First-principles data

We ran r2SCAN+rVV10 on the tetragonal MoSi<sub>2</sub> (001)/cubic YMg (110) interface and found that its ideal work of separation (W<sub>sep</sub>) is 3.38 J m-2, its shortest interfacial contact distance is 2.68 Å and its work function of MoSi<sub>2</sub> minus that of YMg is 0.882 eV.
We ran r2SCAN+rVV10 on the fcc Ag (111)/cubic Yb (111) interface and found that its ideal work of separation (W<sub>sep</sub>) is 2.06 J m-2 and its shortest interfacial contact distance is 2.82 Å.
When the monoclinic TaAs<sub>2</sub> (20-1)/trigonal Ta<sub>2</sub>C (0001) interface is calculated with r2SCAN+rVV10, the ideal work of separation (W<sub>sep</sub>) is 3.87 J m-2, the shortest interfacial contact distance is 2.47 Å and the work function of TaAs<sub>2</sub> minus that of Ta<sub>2</sub>C is 0.156 eV.
We ran r2SCAN+rVV10 on the cubic Xe (111)/trigonal SrMg<sub>2</sub>Bi<sub>2</sub> (0001) interface and found that its ideal work of separation (W<sub>sep</sub>) is 0.155 J m-2, its shortest interfacial contact distance is 3.54 Å and its interface dipole is -0.333 eV.